Computed values

formula; method; remark; minimum energy thermochemically required for the reaction at 0 K [eV]
the gas-phase ion-pair formation e⁻ + SiMe3(O2CH) → SiMe3⁺ + O2CH⁻ + e⁻; ωB97M-V//ωB97X-D3(BJ); not checked against measurements; 8.05